Computed values

crystal; symmetry; method; volume per atom [A^3/atom]
Lu2YNdO6; R32, no. 155; DFT (PBEsol); 14
Co3ErC4; P63/m, no. 176; DFT (PBE); 10